Relaxed structures from a DFT study of an O vacancy near the interface of Al2SiO5 on GaN(0001)

They can include metastable forms and reference structures, such as a clean host or a free molecule. Learned potentials proposed many of the starting structures, and made any amorphous part.

A reaction's end (Al30Ga75H5N75O75Si15, charge +1), relaxed in r2SCAN:
275
Lattice="11.4785 0 0 -0.4415 11.47 0 0.5053 -0.5656 23.5528" pbc="T T T"
N 3.598 0.922 0.03
N 0.489 1.657 0.024
N 7.225 8.606 0.029
N 1.004 10.114 0.005
N 9.388 10.859 0.045
N 2.712 3.949 0.093
N 8.078 5.551 0.059
Ga 8.475 0.725 0.499
Ga 5.39 1.51 0.51
Ga 7.585 3.73 0.549
Ga 10.711 3.008 0.622
Ga 4.514 4.514 0.594
Ga 1.449 5.289 0.63
Ga 9.879 5.996 0.603
Ga 6.699 6.82 0.613
Ga 3.683 7.57 0.635
Ga 0.61 8.307 0.617
Ga 5.863 9.857 0.577
Ga 2.814 10.566 0.606
Ga 2.253 2.184 0.694
Ga 8.952 9.06 0.68
Ga -0.325 11.374 0.692
N 8.485 0.686 2.472
N 5.404 1.45 2.482
N 7.61 3.74 2.51
N 5.857 9.886 2.529
N 2.301 2.191 2.613
N 10.708 2.982 2.567
N 4.522 4.505 2.554
N 1.442 5.298 2.574
N 9.836 6.036 2.551
N 6.728 6.807 2.565
N 3.638 7.572 2.575
N 0.575 8.324 2.553
N 8.961 9.09 2.599
N 2.765 10.617 2.554
N -0.334 11.374 2.608
Ga 6.729 0.195 3.174
Ga 3.652 0.928 3.205
Ga 0.536 1.696 3.244
Ga 8.928 2.469 3.166
Ga 5.845 3.231 3.17
Ga 2.761 3.996 3.201
Ga 11.155 4.766 3.21
Ga 8.056 5.525 3.178
Ga 4.965 6.285 3.198
Ga 1.889 7.062 3.241
Ga 10.287 7.813 3.218
Ga 7.171 8.592 3.196
Ga 4.094 9.357 3.205
Ga 1.008 10.108 3.228
Ga 9.363 10.889 3.21
N 6.73 0.185 5.13
N 8.935 2.465 5.121
N 5.842 3.232 5.123
N 8.057 5.527 5.133
N 4.958 6.292 5.143
N 7.168 8.595 5.146
N 3.639 0.931 5.157
N 0.545 1.693 5.187
N 2.752 3.99 5.154
N 11.153 4.76 5.152
N 1.877 7.065 5.179
N 10.279 7.83 5.163
N 4.082 9.357 5.154
N 0.996 10.118 5.174
N 9.374 10.887 5.155
Ga 11.581 -0.092 5.828
Ga 8.495 0.691 5.789
Ga 5.401 1.456 5.782
Ga 2.317 2.209 5.814
Ga 10.696 2.978 5.787
Ga 7.609 3.738 5.765
Ga 4.519 4.509 5.78
Ga 1.44 5.273 5.8
Ga 9.828 6.038 5.775
Ga 6.722 6.803 5.774
Ga 3.651 7.57 5.805
Ga 0.562 8.342 5.831
Ga 8.936 9.098 5.793
Ga 5.844 9.869 5.794
Ga 2.759 10.621 5.828
N 8.503 0.689 7.738
N 5.386 1.463 7.728
N 10.702 2.979 7.736
N 7.606 3.735 7.717
N 4.507 4.513 7.729
N 1.441 5.278 7.746
N 9.837 6.041 7.717
N 6.711 6.801 7.722
N 3.648 7.566 7.748
N 8.937 9.094 7.746
N 5.833 9.87 7.745
N 11.572 -0.096 7.793
N 2.309 2.205 7.781
N 0.572 8.359 7.782
N 2.75 10.616 7.789
Ga 6.722 0.199 8.347
Ga 8.058 5.536 8.31
Ga 3.644 0.924 8.414
Ga 0.526 1.697 8.396
Ga 8.941 2.476 8.373
Ga 5.827 3.249 8.364
Ga 2.756 4.006 8.397
Ga 11.156 4.762 8.361
Ga 4.949 6.283 8.404
Ga 1.893 7.061 8.401
Ga 10.279 7.825 8.37
Ga 7.162 8.584 8.367
Ga 4.075 9.33 8.433
Ga 9.353 10.869 8.425
Ga 0.993 10.137 8.48
N 8.076 5.552 10.237
N 6.712 0.23 10.27
N 8.949 2.494 10.335
N 5.815 3.267 10.311
N 11.169 4.758 10.314
N 1.898 7.058 10.337
N 10.311 7.816 10.31
N 7.149 8.574 10.308
N 3.638 0.916 10.386
N 0.502 1.693 10.362
N 2.741 4.006 10.367
N 4.938 6.262 10.363
N 4.073 9.302 10.387
N 9.308 10.861 10.404
N 0.979 10.168 10.5
Ga 5.403 1.468 10.94
Ga 2.287 2.205 10.89
Ga 7.598 3.797 10.853
Ga 9.831 6.042 10.86
Ga 6.718 6.782 10.888
Ga 5.848 9.888 10.903
Ga 8.439 0.719 10.964
Ga 10.698 3.008 10.978
Ga 4.501 4.509 11.047
Ga 1.434 5.301 10.968
Ga 0.584 8.322 10.965
Ga 8.914 9.023 11.013
Ga 11.484 -0.063 11.051
Ga 3.645 7.526 11.122
Ga 2.818 10.593 11.122
H 9.04 8.679 12.498
O 5.992 10.356 12.616
O 7.564 3.84 12.702
O 9.787 5.684 12.71
O 6.832 6.418 12.677
O 8.336 1.093 12.838
O 5.444 1.824 12.801
O 2.227 2.09 12.755
O 0.955 8.179 12.792
O 11.075 0.373 12.906
O 11.095 3.163 12.89
O 4.149 4.172 12.92
O 1.181 5.463 12.873
O 3.567 7.085 12.905
O 3.286 10.437 12.897
Al 7.099 2.273 13.411
Al 0.605 1.78 13.512
Al 11.135 4.839 13.493
Al 8.18 5.441 13.504
Al 3.858 2.251 13.608
Al 2.133 6.689 13.789
Al 9.491 0.185 13.883
O 8.121 10.097 14.025
Si 6.432 10.088 14.104
Si 0.537 8.836 14.215
Al 6.333 7.055 14.275
Si 4.261 4.782 14.448
Si 2.856 10.808 14.387
O 10.481 8.891 14.519
O 1.309 10.232 14.458
O 8.108 7.042 14.626
O 5.924 8.66 14.639
O 3.457 0.906 14.662
O 8.737 4.488 14.88
O 5.543 5.615 14.854
Al 8.813 8.639 14.861
O 7.076 2.423 15.084
O 4.066 3.271 15.144
O 2.933 5.535 15.111
O 1.147 7.56 15.123
O 6.455 -0.27 15.17
O 0.764 1.717 15.19
O 11.189 5.249 15.282
O 9.713 0.741 15.471
O 3.525 10.281 15.859
Si 9.748 4.758 16.03
O 8.608 9.222 16.444
Al 1.021 0.776 16.549
Al 0.084 6.755 16.456
Al 5.577 -0.357 16.648
Si 6.627 2.461 16.575
Al 3.576 2.408 16.742
O 5.265 1.536 16.848
O 10.082 3.355 16.837
O 1.76 3.513 16.926
Al 2.754 5.038 16.942
O 0.748 10.535 16.896
Al 9.454 1.393 16.996
O 9.69 6.11 16.97
O 6.559 3.913 17.228
O 2.639 0.975 17.298
Al 2.628 10.649 17.406
O 7.737 1.625 17.517
O 1.467 6.193 17.469
O 11.153 8.114 17.489
Al 11.704 3.209 17.653
O 3.909 6.657 17.695
O 3.965 3.903 17.768
O 6.708 6.759 17.817
Si 8.119 9.703 17.849
O 6.5 10.12 17.776
O 11.287 1.373 17.858
Si 0.364 9.416 18.021
O 9.323 -0.273 18.247
O 4.179 10.823 18.225
Al 8.447 6.732 18.259
O 2.006 9.059 18.281
Al 2.449 7.349 18.429
Al 5.521 4.104 18.607
Si 5.31 6.926 18.563
O 8.422 8.447 18.846
O 11.328 4.075 19.113
Al 10.716 0.171 19.239
Al 5.416 10.109 19.229
O 11.209 10.213 19.234
O 8.845 5.296 19.289
O 4.92 8.324 19.331
Al 7.531 1.75 19.369
O 9.174 2.521 19.415
O 6.208 2.859 19.647
Si 9.783 4.065 19.648
O 5.279 5.612 19.607
O 7.048 0.112 19.959
O 2.137 6.807 20.109
H 1.187 6.447 20.28
O 10.709 0.894 20.902
O 5.292 10.098 21.102
O 11.571 5.98 21.179
O 1.799 -0.413 21.281
O 7.676 1.986 21.337
O 1.445 2.585 21.284
O 10.145 3.766 21.272
O 9.323 7.357 21.288
O 2.917 8.891 21.338
O 7.966 9.861 21.316
O 4.622 2.604 21.414
O 2.389 4.773 21.376
O 6.235 7.507 21.38
O 0.264 8.581 21.377
Al 9.453 2.12 21.541
Si 6.25 2.949 21.513
O 6.678 4.505 21.509
Al 5.596 5.86 21.53
Si 6.723 10.856 21.482
Al 0.472 4.249 21.558
Si 2.945 6.333 21.614
Al 4.639 8.508 21.566
Al 0.88 0.978 21.717
Al 7.859 8.156 21.691
Al 3.068 3.199 21.802
Si 10.827 7.288 21.785
Si 1.525 9.54 21.793
H 4.058 0.364 22.562
H 8.541 4.993 22.591
H 9.894 10.238 22.578
N 7.182 -0.321 23.258
N 9.483 1.931 23.43
N 6.324 2.703 23.417
N 2.423 6.522 23.371
N 11.72 4.197 23.483
N 5.445 5.733 23.517
N 10.819 7.244 23.544
N 4.635 8.75 23.5

A reaction's end (Al30Ga75H5N75O75Si15, charge +1), relaxed in HSE06:
275
Lattice="11.4785 0 0 -0.4415 11.47 0 0.5053 -0.5656 23.5528" pbc="T T T"
N 3.595 0.921 0.029
N 7.233 8.588 0.026
N 0.999 10.135 0.041
N 0.472 1.658 0.052
N 2.693 3.951 0.092
N 8.07 5.549 0.076
N 10.294 7.839 0.057
N 9.381 10.863 0.071
Ga 8.467 0.727 0.502
Ga 5.391 1.495 0.5
Ga 3.639 7.545 0.55
Ga 10.691 3 0.643
Ga 7.579 3.726 0.554
Ga 4.501 4.502 0.578
Ga 1.423 5.281 0.638
Ga 9.868 5.997 0.622
Ga 6.681 6.814 0.61
Ga 5.855 9.832 0.554
Ga 2.826 10.556 0.596
Ga 2.244 2.178 0.697
Ga 0.592 8.339 0.666
Ga 8.929 9.076 0.718
Ga -0.335 11.379 0.72
N 8.475 0.686 2.476
N 5.399 1.444 2.474
N 7.601 3.736 2.513
N 4.511 4.5 2.54
N 3.616 7.559 2.52
N 5.848 9.877 2.513
N 2.762 10.613 2.549
N 2.294 2.187 2.614
N 10.694 2.979 2.584
N 1.429 5.296 2.575
N 9.826 6.037 2.565
N 6.711 6.803 2.559
N 0.565 8.329 2.584
N 8.945 9.093 2.627
N -0.344 11.374 2.631
Ga 6.718 0.185 3.167
Ga 3.649 0.922 3.199
Ga 8.914 2.466 3.176
Ga 5.835 3.227 3.163
Ga 2.753 3.993 3.196
Ga 11.143 4.764 3.218
Ga 8.041 5.523 3.178
Ga 4.944 6.283 3.178
Ga 1.885 7.059 3.238
Ga 10.273 7.814 3.233
Ga 7.153 8.587 3.199
Ga 4.084 9.34 3.18
Ga 1.007 10.115 3.239
Ga 9.351 10.893 3.225
Ga 0.529 1.698 3.253
N 6.722 0.18 5.124
N 8.926 2.463 5.127
N 5.834 3.23 5.116
N 2.745 3.988 5.148
N 8.047 5.526 5.131
N 4.946 6.289 5.127
N 7.157 8.591 5.146
N 4.074 9.348 5.136
N 3.633 0.928 5.152
N 0.539 1.694 5.192
N 11.145 4.759 5.156
N 1.872 7.061 5.174
N 10.27 7.828 5.172
N 0.991 10.119 5.18
N 9.365 10.888 5.165
Ga 11.574 -0.092 5.83
Ga 8.483 0.689 5.792
Ga 5.395 1.454 5.777
Ga 2.313 2.207 5.81
Ga 10.688 2.976 5.789
Ga 7.598 3.736 5.763
Ga 4.511 4.507 5.773
Ga 1.434 5.27 5.796
Ga 9.817 6.036 5.775
Ga 6.709 6.799 5.768
Ga 3.645 7.567 5.799
Ga 0.557 8.341 5.827
Ga 8.925 9.098 5.793
Ga 5.831 9.865 5.787
Ga 2.758 10.617 5.821
N 8.495 0.688 7.739
N 5.383 1.462 7.722
N 10.696 2.977 7.735
N 7.6 3.733 7.714
N 4.503 4.511 7.721
N 1.436 5.275 7.739
N 9.83 6.039 7.714
N 6.704 6.798 7.714
N 3.644 7.564 7.74
N 8.929 9.094 7.744
N 5.825 9.869 7.738
N 11.567 -0.096 7.791
N 2.305 2.204 7.776
N 0.567 8.357 7.776
N 2.748 10.615 7.781
Ga 6.715 0.196 8.345
Ga 8.051 5.533 8.305
Ga 3.641 0.923 8.407
Ga 0.523 1.697 8.391
Ga 8.934 2.475 8.372
Ga 5.822 3.248 8.361
Ga 2.752 4.005 8.391
Ga 11.151 4.76 8.355
Ga 4.944 6.28 8.398
Ga 1.888 7.058 8.389
Ga 10.273 7.824 8.361
Ga 7.154 8.581 8.359
Ga 4.07 9.328 8.427
Ga 9.347 10.869 8.42
Ga 0.99 10.137 8.47
N 8.073 5.546 10.229
N 6.708 0.228 10.268
N 8.947 2.494 10.332
N 5.813 3.266 10.308
N 11.166 4.757 10.304
N 1.893 7.055 10.322
N 10.306 7.813 10.298
N 7.142 8.57 10.298
N 3.638 0.918 10.376
N 0.503 1.695 10.354
N 2.738 4.006 10.359
N 4.938 6.258 10.355
N 4.069 9.3 10.38
N 9.307 10.863 10.398
N 0.976 10.171 10.484
Ga 9.829 6.04 10.849
Ga 5.402 1.469 10.938
Ga 2.287 2.205 10.884
Ga 7.597 3.795 10.854
Ga 6.718 6.777 10.88
Ga 0.58 8.324 10.945
Ga 5.844 9.885 10.898
Ga 11.483 -0.06 11.04
Ga 8.436 0.719 10.958
Ga 10.699 3.009 10.973
Ga 4.497 4.507 11.039
Ga 1.429 5.301 10.957
Ga 8.909 9.022 10.995
Ga 3.637 7.521 11.105
Ga 2.813 10.596 11.109
H 9.032 8.676 12.484
O 6.006 10.335 12.613
O 2.233 2.089 12.747
O 7.57 3.832 12.703
O 9.79 5.675 12.695
O 6.847 6.409 12.667
O 8.337 1.089 12.83
O 5.451 1.826 12.8
O 0.958 8.189 12.761
O 11.081 0.382 12.895
O 11.105 3.166 12.88
O 4.152 4.164 12.916
O 1.176 5.462 12.86
O 3.562 7.074 12.885
O 3.285 10.474 12.884
Al 7.107 2.268 13.419
Al 0.611 1.783 13.509
Al 11.132 4.839 13.488
Al 8.192 5.431 13.5
Al 3.861 2.249 13.601
Al 2.146 6.665 13.779
Al 9.5 0.191 13.873
O 8.143 10.096 14.016
Si 6.458 10.078 14.097
Si 0.553 8.825 14.19
Al 6.352 7.047 14.261
Si 4.275 4.774 14.441
Si 2.861 10.816 14.38
O 10.498 8.871 14.498
O 1.331 10.21 14.456
O 8.123 7.032 14.612
O 5.954 8.65 14.63
O 3.454 0.914 14.664
O 5.555 5.61 14.834
Al 8.831 8.63 14.845
O 8.773 4.484 14.873
O 7.104 2.42 15.094
O 4.091 3.263 15.139
O 2.948 5.517 15.102
O 1.167 7.548 15.084
O 6.486 -0.286 15.168
O 0.774 1.722 15.184
O 11.195 5.266 15.272
O 9.717 0.76 15.453
O 3.55 10.296 15.841
Si 9.768 4.773 16.032
Al 0.112 6.769 16.426
O 8.608 9.206 16.427
Al 5.602 -0.374 16.637
Al 1.075 0.839 16.568
Si 6.672 2.453 16.589
Al 3.644 2.397 16.733
O 5.316 1.522 16.851
O 10.102 3.393 16.874
Al 2.762 5.03 16.944
O 0.777 10.593 16.895
Al 9.489 1.358 16.996
O 1.753 3.517 16.958
O 9.689 6.122 16.965
O 2.694 0.994 17.308
O 6.579 3.896 17.253
O 1.477 6.193 17.43
O 11.178 8.152 17.415
Al 2.656 10.652 17.389
O 7.788 1.634 17.54
Al 11.706 3.245 17.699
O 3.92 6.642 17.702
O 3.986 3.89 17.754
Si 8.146 9.69 17.836
O 6.531 10.108 17.78
O 11.299 1.394 17.873
O 6.697 6.731 17.878
Si 0.4 9.433 17.979
O 9.367 -0.287 18.224
Al 8.446 6.731 18.246
O 2.03 9.063 18.211
O 4.214 10.801 18.21
Al 2.436 7.337 18.43
Al 5.525 4.086 18.621
Si 5.289 6.9 18.604
O 8.451 8.439 18.834
Al 10.75 0.155 19.237
O 11.341 4.088 19.183
Al 5.444 10.084 19.224
O 11.246 10.203 19.214
O 8.862 5.316 19.291
Al 7.543 1.737 19.39
O 4.937 8.306 19.376
O 9.172 2.545 19.484
O 6.21 2.834 19.659
Si 9.78 4.085 19.665
O 5.258 5.58 19.654
O 7.106 0.084 19.967
O 2.265 6.939 20.062
O 10.701 0.9 20.896
O 5.34 10.066 21.09
O 1.78 -0.381 21.305
O 1.437 2.559 21.311
O 10.144 3.827 21.298
O 2.352 4.721 21.325
O 9.405 7.287 21.304
O 8.013 9.826 21.337
O 7.67 1.961 21.353
O 4.629 2.645 21.423
O 6.301 7.475 21.364
O 0.264 8.635 21.438
O 2.933 8.991 21.385
Al 9.446 2.142 21.528
Si 6.264 2.936 21.521
O 6.75 4.476 21.504
Al 5.686 5.832 21.517
O 0.395 6.07 21.47
Si 2.212 6.333 21.526
Al 4.628 8.478 21.511
Si 6.762 10.815 21.481
Al 0.472 4.182 21.573
H 4.012 6.673 21.554
Al 7.918 8.115 21.686
Al 0.846 0.976 21.752
Al 3.065 3.196 21.806
Si 1.54 9.59 21.829
Si 10.88 7.339 21.873
H 4.049 0.359 22.564
H 8.54 4.983 22.611
H 9.886 10.23 22.607
N 7.189 -0.342 23.253
N 2.334 6.533 23.343
N 9.475 1.933 23.425
N 6.322 2.694 23.418
N 11.698 4.178 23.502
N 5.429 5.712 23.47
N 4.634 8.728 23.473

A reaction's end (Al30Ga75H5N75O75Si15, charge +1), relaxed in HSE06:
275
Lattice="11.4785 0 0 -0.4415 11.47 0 0.5053 -0.5656 23.5528" pbc="T T T"
N 0.475 1.686 0.047
N 2.7 4.002 0.012
N 1.013 10.121 0.024
N 3.592 0.927 0.068
N 8.056 5.577 0.123
N 1.886 7.063 0.138
N 10.327 7.829 0.055
N 7.257 8.624 0.087
N 9.399 10.878 0.076
N 4.969 6.336 0.155
Ga 8.465 0.719 0.523
Ga 5.381 1.513 0.532
Ga 10.663 2.998 0.646
Ga 7.562 3.749 0.582
Ga 5.858 9.855 0.582
Ga 2.816 10.569 0.61
Ga 2.254 2.22 0.674
Ga 4.479 4.53 0.651
Ga 1.405 5.251 0.677
Ga 9.873 6.022 0.654
Ga 6.742 6.869 0.731
Ga 3.665 7.603 0.719
Ga 0.579 8.356 0.722
Ga 8.981 9.083 0.721
Ga -0.306 11.39 0.697
N 8.48 0.69 2.492
N 5.406 1.458 2.502
N 7.601 3.751 2.538
N 5.85 9.891 2.542
N 2.299 2.214 2.601
N 10.686 2.983 2.588
N 4.503 4.513 2.596
N 1.427 5.283 2.616
N 9.832 6.049 2.599
N 3.634 7.589 2.645
N 0.562 8.348 2.639
N 8.963 9.106 2.64
N 2.765 10.624 2.567
N -0.329 11.387 2.618
N 6.738 6.824 2.65
Ga 6.724 0.197 3.187
Ga 3.646 0.939 3.199
Ga 0.535 1.709 3.241
Ga 8.913 2.47 3.186
Ga 5.837 3.238 3.188
Ga 2.748 3.999 3.239
Ga 11.141 4.764 3.236
Ga 8.061 5.528 3.221
Ga 4.959 6.297 3.234
Ga 7.173 8.62 3.235
Ga 4.092 9.376 3.237
Ga 9.37 10.904 3.226
Ga 1.878 7.063 3.269
Ga 10.277 7.826 3.266
Ga 1.011 10.132 3.26
N 6.73 0.188 5.141
N 8.932 2.468 5.134
N 5.842 3.239 5.136
N 3.638 0.94 5.155
N 0.547 1.701 5.185
N 2.751 3.994 5.179
N 11.148 4.762 5.173
N 8.058 5.53 5.164
N 4.958 6.297 5.172
N 1.874 7.067 5.203
N 10.274 7.835 5.2
N 7.168 8.609 5.177
N 4.083 9.369 5.179
N 1 10.132 5.199
N 9.378 10.896 5.169
Ga 11.583 -0.08 5.834
Ga 8.495 0.694 5.795
Ga 5.4 1.46 5.78
Ga 2.316 2.21 5.816
Ga 10.695 2.978 5.79
Ga 7.609 3.74 5.776
Ga 4.52 4.513 5.792
Ga 1.435 5.276 5.809
Ga 9.828 6.042 5.794
Ga 6.724 6.811 5.786
Ga 3.649 7.58 5.815
Ga 0.564 8.352 5.841
Ga 8.937 9.11 5.81
Ga 5.841 9.877 5.814
Ga 2.763 10.633 5.838
N 8.509 0.69 7.739
N 5.394 1.465 7.721
N 10.706 2.977 7.733
N 7.614 3.736 7.721
N 4.512 4.515 7.733
N 1.44 5.28 7.747
N 9.84 6.043 7.728
N 6.717 6.804 7.728
N 11.577 -0.091 7.793
N 2.312 2.204 7.776
N 3.652 7.575 7.754
N 0.577 8.366 7.787
N 8.94 9.098 7.756
N 5.833 9.871 7.76
N 2.759 10.623 7.794
Ga 6.729 0.2 8.338
Ga 8.061 5.537 8.308
Ga 3.654 0.93 8.403
Ga 0.532 1.7 8.388
Ga 8.946 2.476 8.369
Ga 5.836 3.251 8.352
Ga 2.756 4.006 8.379
Ga 11.156 4.759 8.352
Ga 4.954 6.29 8.393
Ga 1.896 7.064 8.389
Ga 10.286 7.829 8.366
Ga 7.166 8.585 8.368
Ga 4.074 9.335 8.444
Ga 9.36 10.87 8.42
Ga 1.001 10.145 8.472
N 8.082 5.548 10.23
N 6.73 0.223 10.256
N 0.516 1.692 10.35
N 8.96 2.49 10.326
N 5.832 3.268 10.291
N 2.74 4.005 10.339
N 11.167 4.749 10.295
N 4.947 6.268 10.344
N 1.903 7.055 10.319
N 10.324 7.812 10.301
N 7.153 8.568 10.305
N 3.661 0.927 10.363
N 4.07 9.305 10.407
N 9.322 10.852 10.393
N 0.995 10.177 10.48
Ga 7.611 3.795 10.845
Ga 9.84 6.038 10.841
Ga 8.458 0.711 10.941
Ga 5.432 1.469 10.907
Ga 2.301 2.205 10.86
Ga 1.429 5.298 10.928
Ga 6.726 6.776 10.878
Ga 0.597 8.329 10.936
Ga 5.857 9.886 10.889
Ga 11.498 -0.067 11.026
Ga 10.71 3.002 10.965
Ga 4.507 4.511 10.988
Ga 8.924 9.015 10.995
Ga 3.644 7.512 11.106
Ga 2.823 10.618 11.114
H 9.045 8.633 12.475
O 6.004 10.352 12.599
O 2.276 2.045 12.726
O 7.595 3.824 12.695
O 9.788 5.66 12.681
O 6.835 6.39 12.661
O 1.016 8.235 12.744
O 8.38 1.072 12.806
O 5.508 1.807 12.769
O 4.167 4.161 12.831
O 1.139 5.471 12.813
O 11.107 0.357 12.874
O 11.128 3.142 12.872
O 3.565 7.034 12.884
O 3.271 10.664 12.905
Al 7.161 2.251 13.395
Al 0.639 1.751 13.482
Al 3.918 2.242 13.503
Al 11.123 4.819 13.47
Al 8.193 5.438 13.483
Al 2.125 6.637 13.738
Al 9.535 0.17 13.851
O 8.171 10.078 13.975
Si 6.486 10.069 14.066
Si 0.596 8.84 14.181
Al 6.352 7.051 14.253
Si 4.274 4.769 14.361
Si 2.874 10.88 14.429
O 10.533 8.873 14.462
O 1.382 10.202 14.518
O 8.13 7.045 14.576
O 5.954 8.654 14.594
O 3.541 1 14.755
O 5.489 5.657 14.811
Al 8.865 8.622 14.806
O 8.739 4.537 14.89
O 4.249 3.235 14.997
O 2.836 5.322 14.992
O 1.191 7.531 15.042
O 0.862 1.622 15.126
O 7.255 2.357 15.069
O 6.544 -0.312 15.157
O 11.18 5.258 15.245
O 9.734 0.724 15.438
O 3.588 10.342 15.85
Si 9.748 4.813 16.04
Al 3.888 2.143 16.405
Al 0.11 6.782 16.376
O 8.627 9.173 16.399
Si 6.782 2.412 16.546
Al 5.241 10.995 16.634
Al 1.152 1.147 16.704
Al 2.423 4.665 16.716
O 5.468 1.421 16.785
Al 9.454 1.106 17.029
O 1.338 3.32 17.024
O 9.951 3.501 16.969
O 9.749 6.183 16.965
O 0.788 10.81 16.989
O 6.505 3.851 17.153
O 2.823 1.073 17.321
O 1.548 6.127 17.257
O 4.124 7.237 17.262
O 11.268 8.227 17.3
O 3.818 3.758 17.437
Al 2.683 10.731 17.402
O 7.832 1.624 17.574
O 6.805 6.787 17.702
O 6.564 10.097 17.747
Si 8.162 9.635 17.812
Al 11.388 3.235 17.921
Si 0.428 9.519 17.927
O 11.164 1.398 17.962
Al 2.566 7.408 18.031
O 2.049 9.122 18.116
O 9.377 -0.362 18.213
Al 8.486 6.762 18.226
O 4.262 10.799 18.209
Si 5.364 7.111 18.274
Al 5.316 4.002 18.405
O 8.496 8.44 18.842
O 4.972 5.652 19.137
Al 5.497 10.118 19.236
O 11.232 10.155 19.223
Al 10.726 0.094 19.29
O 8.745 5.375 19.325
Al 7.404 1.796 19.398
O 11.181 4.091 19.403
O 5.184 8.336 19.36
O 9.025 2.601 19.58
O 6.014 2.843 19.562
O 2.647 6.828 19.637
Si 9.59 4.141 19.8
O 7.133 0.088 19.957
Si 3.713 5.918 20.357
O 3.113 4.468 20.638
O 10.666 0.934 20.902
O 5.325 10.114 21.111
O 1.725 -0.382 21.325
O 2.948 8.971 21.324
O 7.519 1.984 21.363
O 1.366 2.709 21.365
O 9.892 3.854 21.434
O 0.246 5.936 21.378
O 9.405 7.322 21.352
O 0.297 8.576 21.415
O 8.001 9.848 21.359
Al 9.322 2.126 21.541
O 4.601 2.23 21.523
O 6.382 4.464 21.454
O 6.308 7.499 21.482
Al 4.642 8.518 21.52
Si 6.751 10.839 21.501
Si 6.104 2.878 21.592
Al 11.705 4.214 21.594
Al 0.837 1.036 21.747
Al 3.127 3.141 21.707
Al 7.939 8.139 21.744
Si 10.93 7.253 21.831
Si 1.545 9.551 21.792
Al 5.631 5.939 21.879
H 4.087 0.402 22.602
H 9.902 10.236 22.613
H 8.565 5.04 22.659
H 2.368 6.53 22.673
N 7.181 -0.321 23.275
N 9.428 1.925 23.434
N 6.29 2.734 23.475
N 11.665 4.179 23.533
N 4.631 8.737 23.498
